First-principles data

formula  symmetry  system  functional  remark  result
W3Se5S  -  sheet, in-plane ε_xx = ε_yy = +2%  DFT-PBE  doubtful  valence band maximum below the vacuum level 5.20 eV
Al3As2Sb  I-4m2, #119  -  DFT-PBEsol  -  m_h* (harmonic average over directions) 0.209 m0
Ni3Fe2Mn  P4/mmm, #123  -  MEAM (force field)  -  VRH shear modulus G 67.99 GPa; polycrystalline Young's modulus (Hill) 180.3 GPa; C11 315.6 GPa; C12 84.12 GPa; C13 114.8 GPa; C33 296.0 GPa
TaPt2Te6  C2/m  -  r²SCAN+rVV10  doubtful: it includes the strain energy of another functional's geometry  formation energy per atom -0.33 eV per atom
RuOS  Pmn21, #31  -  DFT-PBEsol  -  VRH shear modulus G 111.0 GPa; polycrystalline Young's modulus (Hill) 284.8 GPa; polycrystalline Poisson's ratio ν (Hill average) 0.283; polycrystalline P-wave velocity 7.286 km s⁻¹; polycrystalline transverse sound velocity 4.006 km s⁻¹
InB2N3  Fmm2, #42  -  r²SCAN+rVV10  -  effective mass of electrons 0.42 m0
ordered MgGe0.5Si0.5P2  I-4, #82  at 10 GPa  HSE06@PBE  -  computed energy gap 0.86 eV
Co3Sn2  R-3m  +1.5% biaxial strain in the (0001) plane  DFT-PBEsol  -  perpendicular strain ε_⊥ along the (0001) normal -0.902 %
ReCr6Ca4O16  C2, #5  -  PBE+U  -  total magnetic moment per atom 0.04 μ_B/atom
WMo2Si6  C222  -0.5% biaxial strain in the (010) plane  DFT-PBEsol  -  lattice constant a 4.556 Å; b lattice parameter 7.945 Å; c 6.548 Å; mass density 7.625 g/cc; mean nearest-neighbor separation 2.544 Å; minimum distance from Si to its nearest neighbors 2.535 Å
MnCoFe2  R3m, #160  -  PET-OMat-S (machine-learned potential)  -  VRH shear modulus G 109.5 GPa; polycrystalline Young's modulus (Hill) 252.6 GPa; C11 311.5 GPa; C12 40.86 GPa; C13 -1.83 GPa; C33 399.2 GPa
PtZrSi  Pnma, #62  under biaxial strain of +2.25% in the (001) plane  DFT-PBE  -  computed energy gap 0.00 eV
PtZrS4  P2/m, #10  under biaxial strain of -1% in the (100) plane  GW (G0W0 from PBE)  -  computed energy gap 1.22 eV
Al3Mn6ZrAs3  P-6m2, #187  under biaxial strain of +4.5% in the (0001) plane  SCAN  -  total magnetic moment per atom 1.07 μ_B/atom
SiGe3  P3m1  +1.5% biaxial strain in the (0001) plane, other dimensions held  GFN1-xTB (tight binding)  -  computed energy gap 0.28 eV
Cu4ScY3  Im-3m, #229  under biaxial strain of +3% in the (001) plane  DFT-r2SCAN  doubtful  elastic strain energy 13.22 meV/atom